According to GGA-PBEsol, the calcium mercury fluoride Ca₂HgF₆ in Immm, no. 71 has a formation energy per atom of -3.11 eV atom⁻¹.
According to GGA-PBEsol, BiGa₂SbS₈ in Cmmm, no. 65 has a formation energy per atom of -0.09 eV atom⁻¹.
At the GGA-PBEsol level, P₂Se₅ in Fdd2, no. 43 (at the lattice parameters of As₂Se₅) (remark: without LO-TO splitting) shows a top zone-centre optical mode of 400 1/cm.
At the r2SCAN meta-GGA level, HgAg₂GeS₃Te in Cm, no. 8 ((001) biaxial strain, ε = +3%) shows a strain energy per atom of 5.916 meV/atom and an average of the two in-plane principal stresses (tension taken as positive) of 1.225 GPa.
At the GGA-PBEsol level, Ba₄P₂O in Cmce, no. 64 ((001) biaxial strain, ε = -1%) (remark: doubtful) shows a mean electronic dielectric constant ε∞ of 8.558 and a long-wavelength index of refraction (isotropic average) of 2.925.
At the MACE-MPA-0 (machine-learned potential) level, CdNaPS₄ in I4̄, no. 82 shows a bulk modulus of 24 GPa.
At the GGA-PBEsol level, InAlPAs in Pmm2 shows a lowest optical-branch frequency at the BZ center (negative for an imaginary mode) of 45.68 1/cm.
At the PET-OMat-S (machine-learned potential) level, TiIr₂Ga intermetallic in P4/mmm, no. 123 shows a bulk modulus of 213 GPa.
According to B3LYP, the strontium silver selenide SrAg₂Se₂ in I4/mmm, no. 139 (remark: doubtful: the k-points may have missed a band edge, or a crossing of bands) has a calculated electronic band gap of 1.68 eV.
At the vdW-DF2 level, RhCu₂In intermetallic in I4̄m2, no. 119 (at the lattice parameters of RhZn₂In) shows a N(E) within ~0.2 eV of EF of 0.582 states/eV per atom and an average Fermi velocity of 5.008 10⁵ m/s.
At the GGA-PBEsol level, Ti₅Pd intermetallic in Cmmm, no. 65 (uniaxial ε_[100] = +3%, ε⊥ = 0) shows a N(E) within ~0.2 eV of EF of 1.483 states/eV per atom, a strain energy per atom of 8.817 meV/atom and a uniaxial tensile stress (negative in compression) of 5.327 GPa.
At the LDA+SOC level, the tungsten germanide WGe in P2₁3, no. 198 shows a calculated electronic band gap of 0.00 eV.